Simulation summary

formula & symmetry & method & remark & near-Fermi-level density of states (DOS, window half-width ≈ 0.2 eV) [states/eV per atom] \\
\hline
tetragonal SrGeN$_{2}$ & P4/nmm & revTPSS & doubtful & 0.162 \\